According to r2SCAN+rVV10//rev-vdW-DF2, the reaction Cu(dmap)2* → Cu(CH3N(CH3)CH2C(CH3)O)(dmap)* + H* on Al-terminated θ-CuAl2(001) precovered with 15.9 Al per nm² (1.83 nm² cell, dmap: 1-dimethylamino-2-propoxide) (remark: the same calculation in rev-vdW-DF2 missed its lab check on clean surfaces' barriers; the clean surface was searched harder than the layer; it binds differently on the clean surface) has a transition-state energy relative to that on the clean surface, both referenced to the gas phase of 0.45 eV. At the r2SCAN level, an extra Al atom in amorphous As2Se3 (charge +1, mean over cells) (remark: a learned potential made the glass) shows a Bader net charge q_B of Al at the top of the migration barrier of 2.17 e, a saddle-point net spin moment for migration of 0.0 μB, a distance from Al to its nearest atom at the transition state of migration of 2.38 Å and a saddle-point strain energy of the amorphous network during migration of 3.48 eV. According to HSE06-D3(BJ)//r2SCAN+rVV10, the ligand transfer F* + Zn(acac)2 → acac* + ZnF(acac), which hands acac to the added Al atom (originally bonded to 5 F) on α-AlF3(01-12) with a single AlF3 ad-unit (1.92 nm² surface cell) (remark: r2SCAN+rVV10 missed its lab check on barriers; a higher saddle may lie on the way; a lower path may exist; a more strongly bound state lies off this path; the barrier may be largely the molecule's release from another site; the product has a lower form; the products lie above the transition state; the saddle covers only part of the step) has an overall barrier height with desorption, max(E_j − E_i) for state j after state i of 2.44 eV. At the r2SCAN+rVV10 level, La,Cl-codoped polar orthorhombic ZrO2 (Pca2₁) with La on 6.25% of cation sites and Cl on 3.12% of anion sites (fully relaxed, single Zr30La2O62Cl2 SQS) shows an effective coordination number of La of 6.9, an average bond length of La of 2.416 Å, an effective coordination number of Zr of 6.5, an average bond length of Zr of 2.151 Å, an effective coordination number of O of 3.3 and an average bond length of O of 2.155 Å.